Calculated properties

When Mo(NH3)P(PF3)2 bound to the (001) face of β-Mo2N terminated by both molybdenum and nitrogen is calculated with r²SCAN+rVV10//rev-vdW-DF2 (remark: the same calculation in rev-vdW-DF2 missed its lab check), the formation energy w.r.t. Mo(s) + HF(g) + PH3(g) + NH3(g) + H2(g) is -9.04 eV.
When the gas-phase reaction CoCp2 + SiF(OSiH3)3 → CoCpF + Si(OSiH3)3(cyclo[CHCHCHCHCH]) (second reactant: a molecular model of a fluoride; surface modeled: silica) is calculated with PBE0-D3(BJ)//ωB97X-D3(BJ) (remark: not checked against measurements; the saddle lies below the separated products; spin-contaminated), the ΔH‡(298 K) relative to separated reactants on the doublet surface is 155.9 kJ mol⁻¹.